Calculated properties

| Formula | Case | Method | Remark | Energy above the lowest structure found for this film [meV per cation] |
|---|---|---|---|---|
| free-standing rock-salt (Fm-3m) GaN(110) slab with 3 cation layers | pristine surface | r2SCAN+rVV10 | not checked against measurements; unsure, as the film's gap is nearly or fully closed in r2SCAN+rVV10; it may have no barrier to the lower form; only metastable | 679 |